First-principles data

Compound  Symmetry  Theory  Result
Hg1 S1 Se1 Te1  C2/m, monoclinic  HSE06+D3  density 6.839 g cm⁻³; mean nearest-neighbour distance 2.507 Å; lattice parameter a 14.20 Å; b lattice parameter 3.884 Å; cell length c 7.941 Å; lattice angle β of the conventional cell 103.1 degrees
Al2 Lu1 N3  Imm2, orthorhombic  r²SCAN  density 6.134 g cm⁻³; mean nearest-neighbour distance 1.937 Å; lattice parameter a 3.243 Å; b lattice parameter 9.918 Å; cell length c 4.560 Å; average Lu-site bond length (4 nearest neighbors) 2.186 Å
Cl2 H1 K1  C2/c, monoclinic  r²SCAN  density 1.725 g cm⁻³; mean nearest-neighbour distance 1.883 Å; lattice parameter a 10.21 Å; b lattice parameter 5.244 Å; cell length c 8.934 Å; lattice angle β of the conventional cell 116.6 degrees
Ge1 Mg3 Pt3  R3̄m, rhombohedral  r²SCAN  density 10.13 g cm⁻³; mean nearest-neighbour distance 2.667 Å; lattice parameter a 8.670 Å; cell length c 5.522 Å; average Pt-site bond length (12 nearest neighbors) 2.829 Å
Li2 Mg1 Pb1 S1 Se3  P1, triclinic  r²SCAN  density 4.179 g cm⁻³; mean nearest-neighbour distance 2.487 Å; lattice parameter a 5.906 Å; b lattice parameter 5.959 Å; cell length c 7.152 Å; average Pb-site bond length (4 nearest neighbors) 2.612 Å
Ga2 La1 Pd1 Si1  Imm2, orthorhombic  r²SCAN  density 7.223 g cm⁻³; mean nearest-neighbour distance 2.646 Å; lattice parameter a 4.225 Å; b lattice parameter 4.240 Å; cell length c 10.60 Å; average Ga-site bond length (first coordination sphere) 2.548 Å
Al8 Ga1  I4/mmm, tetragonal  r²SCAN  density 3.302 g cm⁻³; mean nearest-neighbour distance 2.807 Å; lattice parameter a 8.517 Å; cell length c 3.959 Å; average Ga-site bond length (12 nearest neighbors) 2.836 Å
C1 La2 P3  Imm2, orthorhombic  GGA-PBEsol  density 5.514 g cm⁻³; mean nearest-neighbour distance 2.233 Å; lattice parameter a 4.075 Å; b lattice parameter 8.140 Å; cell length c 6.949 Å; average P-site bond length (3 nearest neighbors) 2.486 Å